First-principles data

Hf2Zr3N5 [R-3m] was studied in PBEsol, where its density of states N(E) averaged over approximately EF ± 0.4 eV equals 0.316 states/eV per atom. LiNiAl2 [Fm-3m] was studied in PBEsol, where its density of states N(E) averaged over approximately EF ± 0.4 eV equals 0.249 states/eV per atom. A sheet of ordered NbSe0.75S1.25 was studied in PBE (remark: doubtful), where its density of states N(E) averaged over approximately EF ± 0.4 eV equals 0.672 states/eV per atom. Within r2SCAN, W substituting for Nb (site 5 of 8) in Nb2CN [Pm] (1 in 16) (remark: doubtful: the cells may differ in a second way, such as a distortion that only some of them made, so their differences needn't come from the stated change) is found to have a density of states N(E) averaged over approximately EF ± 0.4 eV of 0.340 states/eV per atom. Ag substituting for Li (13-fold site) in Li2Si [R-3m] (25% Ag) was studied in r2SCAN, where its density of states N(E) averaged over approximately EF ± 0.4 eV equals 0.187 states/eV per atom. La3Pd3As4 [I-43d] was studied in optB88-vdW, where its density of states N(E) averaged over approximately EF ± 0.4 eV equals 0.768 states/eV per atom. Within r2SCAN+D3(BJ), I substituting for Se (site 2 of 3) in ordered PtSe1.5Te0.5 [P3m1] (16.7% I) is found to have a density of states N(E) averaged over approximately EF ± 0.4 eV of 0.367 states/eV per atom. Within r2SCAN+SOC, the neutral Nb vacancy in Nb2VSi6 [C222] (36-atom cell) is found to have a density of states N(E) averaged over approximately EF ± 0.4 eV of 0.331 states/eV per atom. TiSn3Se8 [C2/m] was studied in LDA, where its density of states N(E) averaged over approximately EF ± 0.4 eV equals 0.307 states/eV per atom. Within LDA, Ga substituting for Si (site 2 of 2) in WSiC2 [P3m1] (1 in 8) is found to have a density of states N(E) averaged over approximately EF ± 0.4 eV of 0.350 states/eV per atom. Within LDA, ordered Sn0.125Si0.875 [P3m1] is found to have a density of states N(E) averaged over approximately EF ± 0.4 eV of 0.093 states/eV per atom. Within PBEsol, the neutral Mo vacancy in β-MoB (28-atom cell) is found to have a density of states N(E) averaged over approximately EF ± 0.4 eV of 0.409 states/eV per atom. ZrTiO2 [P321] was studied in WC, where its density of states N(E) averaged over approximately EF ± 0.4 eV equals 0.176 states/eV per atom. Within PBE, the neutral Si vacancy (4-fold site) in ZrCuSi2 [P4/nmm] (under -1% of biaxial strain in the (001) plane (on the ordered crystal's own axes), 32-atom cell) is found to have a density of states N(E) averaged over approximately EF ± 0.4 eV of 0.413 states/eV per atom. Cu substituting for Pt (site 2 of 2) in CoPt2NiAl4 [Amm2] (under +1.5% of biaxial strain in the (001) plane (on the ordered crystal's own axes), 25% Cu) was studied in PBE, where its density of states N(E) averaged over approximately EF ± 0.4 eV equals 0.444 states/eV per atom, its spin polarization around the Fermi energy equals -4.77 %, its total magnetization of the cell equals 0.935 μB and its highest spin moment of any atom equals 0.432 μB. Within LDA, Sr2LaIn [Fm-3m] is found to have a density of states N(E) averaged over approximately EF ± 0.4 eV of 1.629 states/eV per atom. Within PBE, InP [P4/nmm] (remark: doubtful) is found to have a density of states N(E) averaged over approximately EF ± 0.4 eV of 0.297 states/eV per atom. Within PW91, a neutral Si antisite on the Co site in Co2NiSi6 [P-3m1] (36-atom cell) is found to have a density of states N(E) averaged over approximately EF ± 0.4 eV of 0.224 states/eV per atom. Within LDA, CuPt-ordered InGaSb2 [R3m] is found to have a density of states N(E) averaged over approximately EF ± 0.4 eV of 0.054 states/eV per atom. Fe substituting for Ni (next to 6 Co and 6 Ni) in IrCo2Ni [P3m1] (12.5% Fe) was studied in PBEsol, where its density of states N(E) averaged over approximately EF ± 0.4 eV equals 1.212 states/eV per atom, its spin polarization around the Fermi energy equals -23.62 %, its total magnetization of the cell equals 35.8 μB and its highest spin moment of any atom equals 2.648 μB. Within r2SCAN+SOC, the neutral Pd vacancy in Pt3PdSi4 [Pm] (32-atom cell) is found to have a density of states N(E) averaged over approximately EF ± 0.4 eV of 0.249 states/eV per atom. Within r2SCAN, WIrO4 [P21/c] is found to have a density of states N(E) averaged over approximately EF ± 0.4 eV of 0.382 states/eV per atom. The neutral C vacancy (next to 2 Nb and 4 Ti) in TiNbCN [I-4m2] (32-atom cell) was studied in SCAN, where its density of states N(E) averaged over approximately EF ± 0.4 eV equals 0.381 states/eV per atom. Within AM05, SnGe5Si2 [P3m1] is found to have a density of states N(E) averaged over approximately EF ± 0.4 eV of 0.068 states/eV per atom. A sheet of MoVS4 was studied in PBE, where its density of states N(E) averaged over approximately EF ± 0.4 eV equals 0.489 states/eV per atom. Within PBEsol+D3, As substituting for S (site 2 of 3) in Sn2S3Te [P3m1] (1 in 12) is found to have a density of states N(E) averaged over approximately EF ± 0.4 eV of 0.302 states/eV per atom. Within PBEsol, Ta3Mo3Al2C4 [P3m1] is found to have a density of states N(E) averaged over approximately EF ± 0.4 eV of 0.426 states/eV per atom. Zn substituting for Tl in NaTlIn2C2 [P-6m2] (1 in 4) was studied in r2SCAN, where its density of states N(E) averaged over approximately EF ± 0.4 eV equals 0.256 states/eV per atom. B substituting for C (site 1 of 2) in Si2CGe [P3m1] (1 in 8) was studied in GFN1-xTB (tight binding), where its density of states N(E) averaged over approximately EF ± 0.4 eV equals 0.083 states/eV per atom. Mg6AgIn [P4/mmm] was studied in r2SCAN, where its density of states N(E) averaged over approximately EF ± 0.4 eV equals 0.362 states/eV per atom. The neutral Hf vacancy in C15 HfZn2 [Fd-3m] (24-atom cell) was studied in r2SCAN (remark: doubtful: the average over energy may be far from the value at the Fermi level itself, and can even change the other way), where its density of states N(E) averaged over approximately EF ± 0.4 eV equals 0.669 states/eV per atom. Heusler LiAg2In was studied in PBEsol (remark: doubtful), where its density of states N(E) averaged over approximately EF ± 0.4 eV equals 0.294 states/eV per atom.